{"formula": "two-step (AB) thermal ALD of Ru on single-crystal Ru(0001), A = RuH₂(PF₃)₄, B = H₂O", "case": "doses: 10 Pa for 2 s then 100 Pa for 10 s, with 5 s purges", "xc": "a mean-field microkinetic model on r2SCAN+rVV10//rev-vdW-DF2 (worse than guessing on published processes)", "remark": "this model missed its lab check; unlimited, CVD-like growth from an endless supply of gas, with solid RuO2 favoured", "net areal density of Ru atoms added per cycle at 200 °C [atoms/nm²]": 0.21}
{"formula": "bare Cu(111)", "case": "pivalic acid adsorbed, 0.88 nm² cell", "xc": "r2SCAN+rVV10", "adsorption-induced change in cell dipole moment, positive with the positive end outward [e Å]": 0.51, "ΔΦ [eV]": -1.03, "ZPVE contribution to the adsorption energy [eV]": -0.01, "entropy of adsorption in the harmonic approximation at 250 °C and 1 bar [J/(mol K)]": -167}
{"formula": "dissociation of adsorbed SiF₂CH₃ into SiFCH₃* and F* on Si-terminated Mo₃Si(110)", "xc": "optB88-vdW//rev-vdW-DF2", "remark": "the same calculation in rev-vdW-DF2 missed its lab check", "activation energy (Ea) relative to the adsorbed reactant state [eV]": 0.36}
{"formula": "polar orthorhombic (Pca21) HfO2 with Al on 12.5% of the cation sites, Ce on 6.25% of the cation sites and compensating vacancies on 3.12% of the O sites", "case": "stress-free, one quasi-random Hf26Al4Ce2O62 cell, uniform polarization reversal with oxygen crossing the cation planes, through Pbcm", "xc": "r²SCAN", "remark": "the same calculation in r2SCAN+rVV10 missed its lab check; real films switch at far lower fields", "forward-switching intrinsic Ec, from the steepest gradient of the energy–polarization path [MV/cm]": 19.1, "homogeneous-switching coercive field from the path's steepest slope, backward [MV/cm]": 18.3}
{"formula": "gas-phase electron-impact dissociative ionization e + NbO(OH)₂ → Nb(OH)₂⁺ + O + 2e", "xc": "CCSD(T)//ωB97X-D3(BJ)", "remark": "not checked against measurements; some of this molecule's thresholds have a large triples correction", "thermochemical onset at 0 K [eV]": 14.54}
{"formula": "HfCl4 adsorbed on hydroxylated bixbyite Y2O3(111), with 3.1 bridging OH per nm²", "case": "coverage 0.52 per nm², intact", "xc": "r2SCAN+rVV10", "remark": "not checked against measurements; at best metastable, as a reacted form is lower in r2SCAN+rVV10; a bond of the surface opens", "binding energy to the surface (negative if bound) [eV]": -3.64}
{"formula": "amorphous SiO₂ bearing 4.1 silicon-bound CH₃ groups per square nanometer", "case": "C atom (in a molecule with no bond to the surface; bonded to 2 H, N and C; one of 4 alike) of intact adsorbed Zr(NEtMe)4, adsorbate coverage of 0.69 per nm²", "xc": "r2SCAN ΔSCF on r2SCAN+rVV10 geometries", "remark": "its lab check passed, but had no case like this; one small patch, and a learned potential made the glass", "C 1s BE (vs. E_vac of the adsorbate-free surface, one-point calibration to experiment) [eV]": 290.02}
{"formula": "process e⁻ + Ni(C₂H₄)(CO)₃ → Ni(CO)₃⁻ + C₂H₄ (DEA, gas phase)", "xc": "PBE0-D3(BJ)//ωB97X-D3(BJ)", "remark": "not checked against measurements", "thermochemical onset at 0 K [eV]": -0.51}